Calculations on PdAl₂Br₈ [C2/m, #12] with r2SCAN+rVV10 yield a shear modulus of 5 GPa and a Young's modulus of 14 GPa. Calculations on WTeO₆ [R3̄, #148] with r2SCAN+U yield a shear modulus of 110 GPa and a Young's modulus of 228 GPa. With r2SCAN, we obtain for LaCo₂AsN [Cmcm, #63] a shear modulus of 76 GPa and a Young's modulus of 192 GPa. With r2SCAN+rVV10, we obtain for ordered Ba₀.₅Ca₀.₅YF₅ [I4/mmm, #139] a shear modulus of 37 GPa and a Young's modulus of 98 GPa. With PBEsol, we obtain for TaMo2C3 [P63/mmc] a shear modulus of 212 GPa and a Young's modulus of 532 GPa. With r2SCAN, we obtain for CeZr₆Sn₁₆TcO₄₈ [P3̄1m, #162] a shear modulus of 96 GPa and a Young's modulus of 248 GPa. Calculations on Ti₇Pt₂C₆ [P3̄m1, #164] with r2SCAN yield a shear modulus of 133 GPa and a Young's modulus of 336 GPa. With r2SCAN+U, we obtain for Mn2Ti3SnO12 [P-421m] a shear modulus of 117 GPa and a Young's modulus of 300 GPa. With r2SCAN, we obtain for CaBePF [R3̄m, #166] a shear modulus of 58 GPa and a Young's modulus of 142 GPa. With r2SCAN+U, we obtain for La₁₀Mg₅Ga₂Ge₃O₂₉ [P1, #1] a shear modulus of 83 GPa and a Young's modulus of 211 GPa. Calculations on MgRu₃Si₄ [P1̄, #2] with r2SCAN+rVV10 yield a shear modulus of 119 GPa and a Young's modulus of 298 GPa. With r2SCAN+U, we obtain for Zn2GaMo3O8 [P43212] a shear modulus of 55 GPa and a Young's modulus of 148 GPa. With r2SCAN, we obtain for Ti₉O₄N₇ [P3̄m1, #164] a shear modulus of 67 GPa and a Young's modulus of 165 GPa. Calculations on ordered NbCuGe₀.₅Si₀.₅ [P4mm, #99] with r2SCAN yield a shear modulus of 95 GPa and a Young's modulus of 244 GPa. With r2SCAN, we obtain for hexagonal Mn₅Si₃ [P6₃/mcm, #193] a shear modulus of 88 GPa and a Young's modulus of 220 GPa. With r2SCAN, we obtain for Ta2Nb3Ni17TlSb2 [P4/mmm] a shear modulus of 47 GPa and a Young's modulus of 122 GPa.